| Crystal | Symmetry | Case | Functional | Remark | Result |
|---|---|---|---|---|---|
| gas-phase dissociative ionization e⁻ + SiMe3(OMe) → SiMe2(OMe)⁺ + CH3 + 2 e⁻ | - | - | PBE0-D3(BJ)//ωB97X-D3(BJ) | not checked against measurements | thermochemical threshold at 0 K 9.86 eV |
| amorphous MoO3 with 4.1 OH per nm² (a model of molybdenum's native oxide) | - | reaction O-H* + Ru(C6H6)(chd) → O-Ru(C6H6)(chd·H)* (Ru(C6H6)(chd) = (benzene)(1,3-cyclohexadiene)ruthenium), 1.46 nm² cell | rev-vdW-DF2//r2SCAN+rVV10 | r2SCAN+rVV10 missed its lab check on barriers; a lower path may exist; from a constrained structure, not a true saddle; its electronic state is in doubt; one patch of a glass that a learned potential made | activation barrier relative to the adsorbed state 1.58 eV; transition-state energy relative to the separated reactants 0.12 eV |
| a (110) superlattice of rutile TiO2 and HfO2 | - | 1 and 1 cation planes in turn, stress-free, space group Pm, the ideal rutile cell's axes a ≤ b, single domain at 0 K and fixed strain | GGA-PBEsol | the same calculation in r2SCAN+rVV10 missed its lab check; the cell is polar, so this may be a frozen ferroelectric's response; undoped rutile TiO2 comes out much too soft | dielectric constant perpendicular to the layers from a finite difference between ±1 MV/cm 45.6; induced polarization P_ind (1 MV/cm, E ⊥ layers) 3.95 μC cm⁻²; energy stored per unit volume at 1 MV/cm along the layer normal 1.97 J/cm³ |
| pseudomorphic In0.5Ga0.5P on GaAs(001) | - | mean line of the regular As atoms inside the GaAs in a stack | HSE06 ΔSCF | one small model of the interface; the alloy is an ordered stand-in | As 3d ΔBE, solid (vs. GaAs VBM) minus AsH3 gas (vs. vacuum level) -8.40 eV |
| reaction H2* → 2 H* on Ru(0001) precovered with 0.6 cymene per nm² | - | 1.59 nm² cell, cymene: p-cymene | harmonic transition-state theory on optB88-vdW//rev-vdW-DF2 | the same calculation in rev-vdW-DF2 missed its lab check on clean surfaces' barriers | log10(k_rev/s⁻¹) at 300 °C, per site at unit coverages 8.2; log10 of the reactive sticking coefficient at 300 °C, neglecting site blocking by the layer 0.0 |
| the C54 TiSi2(001) / 3.4 N atoms per nm² / C54 TiSi2(001) junction | - | listed from the bottom up, close-packed rows parallel, with a the shortest axis and c the longest | r²SCAN | this method missed its lab check; an idealized interface | work of separation at the weakest cut 2.86 J m-2 |
| amorphous multicomponent oxide with In, Ga and Zn cations in a mole ratio of 10:1:1 | - | O atom (bonded to 4 In; 2.65 Å from the defect) at an O vacancy holding one H (charge -1; as H on metal; the missing O was bonded to 3 In; nearest metals In at 2.1 Å, In at 2.2 Å, In at 2.3 Å, In at 2.6 Å and In at 3.6 Å) | HSE06 on r2SCAN geometries | such values missed their lab check; a learned potential made the glass; it may ionize in a larger cell; metals trap two of the electrons, and in HSE06 such forms are almost never as stable as charge +1 | electric quadrupole coupling constant C_Q of the O-17 nucleus 2.09 MHz |
| gas-phase reaction GaMe2(NEt2) → GaMe(NEt2) + Me | - | - | a collision-limit estimate on CCSD(T)//PBE0-D3(BJ) | not checked against measurements | upper bound on log10(k∞/s⁻¹) at 200 °C -17.3; upper bound on log10(k∞/s⁻¹) at 300 °C -11.0; upper bound on log10(k∞/s⁻¹) at 400 °C -6.6 |
| H_i in a-In-Ga-Zn-O (In:Ga:Zn = 1:1:4) | - | defect charge -1, hydroxyl bridging Zn and In via its O, with bonds of 1.94 and 2.06 Å respectively, H to next O 1.5 Å | r²SCAN | a learned potential made the glass; this method's wavenumbers just missed their lab check | harmonic ν(O-H) 2694 1/cm; interatomic distance of the O–H bond 1.015 Å; net atomic charge of H from Bader analysis 0.62 e |
| amorphous InGaZnO4 generated with a cooling rate of 3 K/ps | - | O atom (neighbours Zn at 2.03 Å (which has 4 O), Ga at 2.04 Å (5 O), In at 2.13 Å (4 O), Ga at 2.30 Å (4 O); 2.44 Å from the defect) at an O vacancy (charge +1; the missing O was bonded to 1 Ga and 2 Zn; nearest metals Ga at 1.5 Å, Zn at 2.0 Å, Zn at 2.0 Å, Ga at 2.9 Å and Ga at 3.0 Å) | LAK on r2SCAN geometries | not checked against measurements; a learned potential made the glass; this form is never the stable one in HSE06 | oxygen-17 isotropic hyperfine coupling (HFC) -80.0 MHz; smallest-magnitude principal component of the oxygen-17 hyperfine interaction -69.0 MHz; ¹⁷O hyperfine principal value (intermediate in magnitude) -69.0 MHz; ¹⁷O hyperfine principal value (largest in magnitude) -103 MHz |
| ordered Hf0.5Zr0.5O2 | Pc, monoclinic | N_O-W_Hf complex, polar orthorhombic polymorph, (001) planes occupied alternately by hafnium and zirconium, defect of net charge +1 at the oxygen position 2.04 to 2.13 Å from 2 Hf and 2.17 Å from 1 Zr | r²SCAN | such values missed their lab check, which had only other elements; the frozen core may make Hf's shifts 10 to 20% too large | initial-state Hf 4f BE shift vs. pristine bulk (one atom, 3.0 Å from defect center) 0.19 eV |
| amorphous In-Ga-Zn oxide (In:Ga:Zn = 5:1:3) | - | O atom (bonded to 4 In at 2.16 to 2.23 Å), defect-free, quenched sample 2 | HSE06 on r2SCAN geometries | such values missed their lab check; a learned potential made the glass | electric quadrupole coupling constant C_Q of the O-17 nucleus 2.53 MHz |
| hafnon (hafnium silicate) | - | Va_Si, charge -3, spin 1/2, about Cs symmetry, nucleus: Si with 4 O at 1.62 to 1.63 Å, 3.73 Å from the atom with the most spin | HSE | this charge is never the stable one | net spin within the atom's Voronoi cell 0.010 electrons; s-projected spin magnetization within the atom's PAW sphere 0.003 electrons; p-orbital spin population in the atom's PAW sphere 0.006 electrons; d contribution to the site's PAW-sphere spin magnetisation 0.002 electrons |
| amorphous indium-zinc oxide (1:3 In:Zn) | - | O atom (neighbours Zn at 1.93 Å (which has 4 O), Zn at 1.96 Å (4 O), Zn at 2.00 Å (4 O), In at 2.26 Å (6 O)), defect-free, melt-quenched sample 3, broadened by 1 eV, energy scale aligned to the experimental peak of ZnO | LAK with a full core hole on r2SCAN geometries | not checked against measurements; a learned potential made the glass | O K-edge σ_abs at peak 1 of 3 1.19 Mb; cross section at the 2nd of 3 maxima in the O K-edge NEXAFS 0.77 Mb; O K-edge XANES peak cross-section (peak 3 of 3) 0.63 Mb |
| Cl adsorption on bare α-Al2O3(1-102) | - | θ = 0.82 nm⁻² | r2SCAN+rVV10 | - | closest bonding distance of adsorbate Cl to surface Al 2.35 Å |
| α-cristobalite SiO2(101) at a single-silanol coverage of 4.9 groups/nm² | - | etch step (*NH)SiF3 + H2O(g) → *NH2 + SiF3(OH)(g) (H2O breaking the last Si-N back bond), periodic slab with a lateral area of 1.63 nm² | HSE06-D3(BJ)//r2SCAN+rVV10 with a CCSD(T) cluster correction | not checked against measurements; a better way to the gas may need less | desorption energy E_des of the volatile product 0.95 eV |
| a shorted capacitor of tetragonal (P4mm) BaTiO3 (001) between SrO-ended SrRuO3(001) electrodes | - | 17 cation planes thick, ending in TiO2, cubic perovskite SrRuO3 strained to fit the film, abrupt single-domain model, with Zr in place of all the outermost cations at its top interface, polarized away from the top interface, at the interface that the polarization points away from | r2SCAN+rVV10 | not checked against measurements | density of atomic contacts across the interface between film-side Zr and electrode-side O 6.4 per nm²; closest Zr(film)···O(electrode) contact 2.19 Å; mean contact distance between the film's zirconium and the electrode's oxygen atoms 2.19 Å; density of atomic contacts across the interface between film-side O and electrode-side Sr 25.4 per nm²; closest O(film)···Sr(electrode) contact 2.75 Å; mean contact distance between the film's oxygen and the electrode's strontium atoms 2.75 Å |
| gaseous SO2Br | - | name: bromodioxosulfur | binary-encounter-Bethe (BEB) theory on Hartree-Fock orbitals with an ωB97M-V threshold | not checked against measurements | electron-impact total ionization cross section (TICS) at 100 eV 8.22 Å²; electron-impact total ionization cross section (TICS) at 200 eV 6.78 Å²; electron-impact total ionization cross section (TICS) at 500 eV 4.09 Å²; electron-impact total ionization cross section (TICS) at 1000 eV 2.51 Å² |
| gaseous hexacarbonylchromium (Cr(CO)6) | - | C atom (bonded to O and Cr; one of 6 alike), single molecule in vacuum | r2SCAN on r2SCAN+rVV10 geometries | - | Bader effective charge of carbon in the ground state 0.94 e; final-state Bader charge of C, including the core-hole charge 0.39 e |
| the CsCl-type RuAl(110) / 12.7 C atoms per nm² / CsCl-type RuAl(110) junction | - | listed from the bottom up, close-packed rows parallel | r²SCAN | an idealized interface; a lower structure may exist | areal Bader charge density of the C -11.3 e/nm² |
| clean (110) facet of W | - | reaction [C3H7O]* + Mo(CO)6 → [C3H7O]Mo(CO)5* + CO at a full inhibitor layer of isopropanol (bound by iPrOH → C3H7O* + ½ H2; 4.0 per nm²), 10 Pa gas pressure, 1.48 nm² cell | transition-state theory on rev-vdW-DF2//r2SCAN+rVV10 | not checked against measurements; from a constrained structure, not a true saddle; the top may be a constrained point on the way into the layer; with estimated vibrations | log10 k_fwd (k_fwd in s⁻¹, adsorbed reactant) at 250 °C -8.3 |
| amorphous multicomponent oxide with In, Ga and Zn cations in a mole ratio of 2:2:1 | - | Zn atom (bonded to 4 O; 3.87 Å from the defect) at interstitial H (charge +1; as a hydroxyl; nearest metals Ga at 2.3 Å, Ga at 2.5 Å, Ga at 2.6 Å, In at 2.7 Å and In at 3.5 Å) | HSE06 on r2SCAN geometries | such values missed their lab check; a learned potential made the glass; includes a lasting rearrangement of the glass | ⁶⁷Zn quadrupolar coupling constant C_Q 27.2 MHz |
| Zn/Si co-substituted wurtzite AlN with cation-site fractions of 8.33% Zn and 8.33% Si | - | (0001) film, equibiaxial strain +1%, one SQS realization, cell contents Al40Zn4Si4N48 | r2SCAN+rVV10 | - | average Born effective charge of Al perpendicular to the c axis 2.56 e; average Born effective charge of Al, ∥ c 2.72 e; average Born effective charge of Zn perpendicular to the c axis 1.77 e; average Born effective charge of Zn, ∥ c 1.90 e; average Born effective charge of Si perpendicular to the c axis 3.08 e; average Born effective charge of Si, ∥ c 3.34 e |
| tetragonal P42/nmc ZrO2 co-doped with Sc on 12.5% of cation sites and F on 6.25% of anion sites | - | zero external stress, random alloy modelled by one Zr28Sc4O60F4 SQS | r2SCAN+rVV10 | not checked against measurements | orientationally averaged ε_∞ 4.90 |
| amorphous multicomponent oxide with In, Ga and Zn cations in a mole ratio of 2:3:1 | - | Ga atom (bonded to 4 O; 3.87 Å from the defect) at interstitial H (charge -1; as H on metal; nearest metals In at 1.8 Å, Ga at 1.8 Å, Zn at 2.8 Å, Ga at 3.0 Å and In at 3.1 Å) | r²SCAN | not checked against measurements; a learned potential made the glass; usually not the lowest form at this charge; without the cell's charged background, about 0.2 eV higher per unit of positive charge; with the core hole its sign may differ | initial-state Ga 1s binding energy relative to the average for gallium in the defect-free film 0.25 eV; Ga 1s binding energy shift without final-state effects, relative to the same atom in the absence of the defect -0.01 eV |
| unsupported 5-cation-layer (111) slab cleaved from ferroelectric o-ZrO2 (Pca21) | - | polar axis [001], NH occupying surface O sites at a coverage of 4 per 46 Å² on each face | PBEsol on r2SCAN+rVV10 geometries | not checked against measurements; sensitive to the arrangement of H | vacuum level (VL) offset of the +P face with respect to the −P face -1.17 eV |
| HfO2 in the tetragonal P42/nmc structure with Ba replacing 3.12% of the cations, charge-balanced by vacancies on 1.56% of the O sites | - | in-plane lattice fixed to the polar phase's (111) plane at +1% biaxial strain, most stable orientation of this phase, one Hf31BaO63 special quasirandom structure | HSE06 on r2SCAN+rVV10 geometries | not checked against measurements; the tetragonal cell is distorted, and is tetragonal only on average | HOMO offset relative to the polar Pca2_1 film, with levels aligned at the anions 0.00 eV; conduction-band offset relative to the polar Pca21 film (anion-aligned) 0.31 eV |
| otherwise H-covered Si(001)-2×1 with rebonded SB steps | - | reaction Ga(CH3)3(g) → Ga(CH3)2* + CH3* (dissociative adsorption) at the two atoms of the upper terrace's last dimer (bare Si and bare Si), 4.73 nm² cell | r2SCAN+rVV10 | this method missed its lab check on barriers; a bare dimer is flat rather than buckled in some state; no saddle was found; the barrier from the intact adsorbed state is unknown | forward barrier from the beginning of the reaction path 0.00 eV |
| zirconium (Zr) | P6_3/mmc, hexagonal | interstitial Co diffusion | RPBE on r2SCAN geometries | the same calculation in r2SCAN missed its lab check; a lower path may be missing | highest saddle-point energy relative to the substitutional solute 0.22 eV |
| OsAl | Pm-3m, cubic | random substitution of osmium by aluminum, Os-site fraction 12%, overall site fraction 6.1/100 | GGA-PBEsol | - | electronic density of states at the Fermi energy, N(E_F) 0.56 states/(eV atom) |
| monoclinic HfO2 | P21/c | interstitial H next to interstitial N, net spin 1 μB at charge -1 and 0 μB at charge -2, in a metastable form at charge -2 | r²SCAN | one charge is never the lowest (negative U); the same atoms are lower as another defect; the host also self-traps holes; such values missed their lab check | free-to-bound emission linewidth at 0 K (hole capture in charge state -2) 0.50 eV |
| antiparallel stack of one upper PtS2 layer and one lower GaS layer with the AbbA AcB stacking pattern | - | stacking listed bottom to top, anions in uppercase, layers strained to a common in-plane lattice constant | rev-vdW-DF2 | not checked against measurements; sensitive to the choice of valence shells | ΔE_stack w.r.t. AbbA BaC 69.50 meV per unit cell; interlayer gap Δz between the interfacial atomic planes 3.675 Å |